Simulation summary

With DFT (r2SCAN), we obtain for CrF<sub>6</sub> (R-3) (pressure: 1 GPa) a calculated smallest direct gap of 2.144 eV.